Computed values

Ta5Nb2Ni6 in R-3m by HSE (remark: doubtful: it includes the strain energy of another functional's geometry) → ΔHf -0.19 eV per atom
orthorhombic Sr3SeTe2 in Immm by SevenNet-0 (machine-learned potential) → ΔHf -1.85 eV per atom
ScAu8Ga2 in C2/m by GGA-PBEsol → ΔHf -0.32 eV per atom
Sc4SbTeS3 in Cm by LDA (remark: doubtful: it includes the strain energy of another functional's geometry) → ΔHf -1.72 eV per atom